compound & space group & case & method & result \\
\hline
Al2WO6 & P-31m & at 2.5 GPa & DFT (PBEsol) & lowest optical phonon frequency at Γ (imaginary shown as negative) 261.4 cm-1; direction-averaged lattice contribution to the thermal conductivity at 300 K 25.37 W/(m K); phonon thermal conductivity κ_ph in the plane normal to c at 300 K 23.92 W/(m K); phonon thermal conductivity along the c-axis at 300 K 28.26 W/(m K); mean phonon thermal conductivity κ_ph at 300 K, excluding phonon-isotope scattering 25.66 W/(m K) \\
HfNb & No. 11 & - & HSEsol & lowest optical phonon frequency at Γ (imaginary shown as negative) 45.64 cm-1 \\